Simulation summary

TiZr2Mg (110) surface (P4/mmm), 4.3 Å slab | SOGGA (remark: doubtful) | DOS within ~0.2 eV of E_F: 1.290 states/eV per atom
WRhPtNi (I-4m2), Zn substituting for Pt, 1 in 8 | PET-OMat-S (machine-learned potential) | substitution energy: 0.92 eV
CrS2 (R3m), two-dimensional crystal, 3 ML | PET-MAD-S 1.6+D3(BJ) (machine-learned potential) | energy of cleavage: 0.43 J m-2
CoIrGe2 (Fm-3m) | SCAN+rVV10 (remark: doubtful: it includes the strain energy of another functional's geometry) | ΔH_f: -0.12 eV per atom
Zn2Cu4Ca (101) surface (I4/mmm), 11.7 Å slab | r²SCAN | mean nearest-neighbour distance: 2.479 angstrom | film thickness measured between the outermost atomic centers: 9.956 angstrom | separation of the closest pair of atoms: 2.348 angstrom
InSb-IV (110) surface (Cmcm), 8.7 Å slab | MS1 (remark: doubtful: the cells may differ in a second way, such as a distortion that only some of them made, so their differences needn't come from the stated change) | DOS within ~0.2 eV of E_F: 0.377 states/eV per atom
ZnAu4Sr2Ge3 (P-4m2), neutral native Ge interstitial, supercell size: 30 atoms | r²SCAN+SOC | DOS within ~0.4 eV of E_F: 0.344 states/eV per atom
Ni4Zn (I4/m) | r²SCAN | DOS within ~0.2 eV of E_F: 0.889 states/eV per atom | degree of spin polarisation around E_F: -60.02 % | maximum spin magnetic moment on a single atom: 0.583 μ_B
In3Fe2Hf3 (P31m), Zn atom occupying an In lattice site, site fraction 1/9 | HSE06 | DOS within ~0.4 eV of E_F: 0.555 states/eV per atom
Al3NiTi12 (P4/mmm), neutral vacant Ti site (site 4 of 5), supercell size: 32 atoms | PBEsol | DOS within ~0.4 eV of E_F: 1.268 states/eV per atom
Nb4SrBaO12 (P2/m) | PBEsol (remark: doubtful: the cell and its end members may not have kept one structure) | mixing energy relative to BaNb2O6 and SrNb2O6 in the Pbam structure: 4.134 meV atom⁻¹
Fe4Y3Si4 (I-42m), Ti atom occupying an Y lattice site, site fraction 1/9 | r²SCAN | lattice parameter a: 7.103 angstrom | unit cell dimension c: 6.901 angstrom | average bond length at the dopant site (8 nearest neighbors): 2.755 angstrom | atomic volume change ΔΩ/Ω_0: -1.740 %
NbZr2HfN4 (11-20) surface (R3m), 7.9 Å slab | r²SCAN | specific surface energy: 2.67 J m-2
SnPt9Mg2 (P4/mmm), neutral vacant Pt site (site 1 of 4), 24-site supercell, all Δμ = 0 relative to the elemental phases | vdW-DF-cx (remark: doubtful: it includes the strain energy of another functional's geometry) | E_form: 1.26 eV
PdTiSi (Pnma) | optPBE-vdW | theoretical energy gap between occupied and unoccupied states: 0.000 eV
Hf2CuNaSe5 (P21/m), Zn atom occupying a Cu lattice site, site fraction 1/4 | r²SCAN+D3(BJ) | substitution energy: 0.19 eV
PtAg3Ta (Cm) | r²SCAN | ΔH_f: 0.01 eV per atom
Al2Ga2InP5 (Cm), neutral vacant P site (next to 1 Al, 2 Ga and 1 In), 30-site supercell, all Δμ = 0 relative to the elemental phases | r²SCAN | E_form: 3.74 eV
AlPd2Pt (101) surface (I4/mcm), 6.7 Å slab | r²SCAN+SOC | DOS within ~0.2 eV of E_F: 0.622 states/eV per atom
MoWSSe3 (Pm) | LDA | theoretical minimum direct band gap: 1.212 eV
Pd8CuSi2 (Immm), (001) surface, 5.7 Å film | r²SCAN | specific surface energy: 1.54 J m-2
AlRaO6I (P312), neutral native O interstitial, supercell size: 27 atoms | r²SCAN (remark: doubtful: the cell's symmetry or starting geometry may have kept it from a lower structure) | net spin magnetisation per cell: 2 μ_B | maximum spin magnetic moment on a single atom: 1.299 μ_B
HfAgYS4 (Imma), Ta atom occupying a Hf lattice site, doped with 12.5% tantalum | r²SCAN+D3(BJ)-ATM | theoretical largest energy gap near the Fermi level: 0.515 eV | theoretical energy gap between occupied and unoccupied states: 0.188 eV
ZrHg (P4/mmm) | MACE-MPA-0 (machine-learned potential) | arithmetic mean of the Voigt and Reuss shear moduli: 40.92 GPa | Hill-averaged Young's modulus: 107.8 GPa | C11: 131.5 GPa | C12: 68.67 GPa | C13: 85.55 GPa | C33: 144.3 GPa